First-principles data

Within PBE0-D3(BJ)//ωB97X-D3(BJ), Ru(CO)3⁻ formation by electron attachment to gas-phase RuI(CO)3 with loss of a neutral iodine atom (remark: not checked against measurements) is found to have a thermochemical threshold energy at 0 K of 0.76 eV.
Within HSE06-D3(BJ)//r²SCAN+rVV10, the etch step (*Si)SiCl3 + HCl(g) → *SiH + SiCl4(g) (HCl breaking the last Si-Si back bond; once the site has reacted with 2 HCl) on Si(111) whose top-layer Si atoms each carry one H (1.15 nm² slab cell) (remark: not checked against measurements; a better way to the gas may need less; other bonds change too; the product probably lies well above its usual form) is found to have a desorption energy of the gaseous product of 0.47 eV.
SiMe3(NHSiMe3) adsorbed on hydroxylated bixbyite Y2O3(111), with 3.1 bridging OH per nm² (not dissociated, surface concentration 0.52E14 cm-2) was studied in r²SCAN+rVV10, where its deformation energy of the surface equals 0.05 eV, its deformation energy of the adsorbate equals 0.29 eV, its interaction energy of the deformed adsorbate and surface equals -1.40 eV and its nonlocal dispersion term of the adsorption energy equals -0.60 eV.
O2 as a molecular interstitial in an amorphous oxide with cation composition In:Zn = 1:2 (charge 0, as a triplet O2 molecule, with O bonded to In at 2.38 Å, and O bonded to In at 2.57 Å) was studied in r2SCAN (remark: a learned potential made the glass), where its O-O bond length equals 1.220 Å, its highest harmonic wavenumber of the defect's atoms, with the host held equals 1436 cm-1 and its mean Bader charge of that O equals -0.11 e.